Calculations on cubic Sr<sub>2</sub>MgCrO<sub>6</sub> (space group Fm-3m, cubic) with r2SCAN+U yield an E<sub>f</sub> of -2.60 eV per atom.
Calculations on Ba4SnTe5 (space group I4) with HSE06 yield an E<sub>f</sub> of -1.67 eV per atom.
As measured, Ag3SbS3 (pyrargite, R3c) has an optical gap of 1.93 eV (single crystal, 300 K, absorption edge). With HSE06, we obtain for pyrostilpnite Ag<sub>3</sub>SbS<sub>3</sub> a calculated VBM–CBM gap of 2.29 eV.
Calculations on cubic Mg<sub>3</sub>Pt (space group Pm-3m, cubic) with r2SCAN yield a net magnetization of 0.00 μB per atom.
With r2SCAN+rVV10, we obtain for Ta5SeS (space group I4mm) a crystal density of 13.54 g/cm³, an E<sub>coh</sub> of 7.31 eV per atom and a DOS at E<sub>F</sub> of 0.525 per eV per atom.
With r2SCAN, we obtain for Cd8Zn24OTe31 (space group R3m) a modulus of rigidity of 21 GPa and an elastic modulus (E) of 56 GPa.
With r2SCAN, we obtain for orthorhombic GeAs<sub>2</sub>O<sub>5</sub> (space group Pbcn, orthorhombic) an E<sub>f</sub> of -1.33 eV per atom.
Calculations on tetragonal ScRu<sub>2</sub>Ga (space group P4/mmm, tetragonal) with r2SCAN yield a modulus of rigidity of 79 GPa and an elastic modulus (E) of 208 GPa.